Simulation summary

crystal & case & functional & remark & WF after adsorption [eV] \\
\hline
bare Ir(111) & intact adsorbed SiMe3Cl, coverage 0.98 per nm² & r²SCAN on r²SCAN+rVV10 geometries & at best metastable, as a reacted form is lower & 4.29 \\
bare (111)-oriented copper surface & intact adsorbed CpH, adsorbed at an areal density of 1.14/nm² & r²SCAN on r²SCAN+rVV10 geometries & - & 3.72 \\
bare, unpassivated (110) NiAl & intact adsorbed Ru(EtCp)2, adsorbed at an areal density of 1.08/nm² & r²SCAN on r²SCAN+rVV10 geometries & - & 4.18 \\
Ru(0001), with a quarter layer of O in hcp hollows (2×2) & adsorbed product of the step TiCl4 → TiCl3* + Cl*, coverage 0.99 per nm² & r²SCAN on r²SCAN+rVV10 geometries & the product may have lower forms & 5.61 \\
Mo(110) slab with a p(2×1) array of O adatoms in threefold-coordinated hollows (½ monolayer) & reacted HCOOH (split into CHO2 (on Mo) and H (on O)), adsorbed at an areal density of 0.89/nm² & r²SCAN on r²SCAN+rVV10 geometries & other products may be lower & 4.56 \\
bare (111)-oriented rhodium surface & reacted CH2 (split into CH (on Rh) and H (on Rh)), adsorbed at an areal density of 1.01/nm² & r²SCAN on r²SCAN+rVV10 geometries & other products may be lower & 5.01 \\
bare, unpassivated (100) TiN & adsorbed product of the step MoCl5 → MoCl4* + Cl*, adsorbed at an areal density of 0.86/nm² & r²SCAN on r²SCAN+rVV10 geometries & the product may have lower forms & 4.47 \\
bare, unpassivated (110) RuAl & intact adsorbed tricarbonyl(1,3-cyclohexadiene)ruthenium, adsorbed at an areal density of 1.00/nm² & r²SCAN on r²SCAN+rVV10 geometries & - & 4.26 \\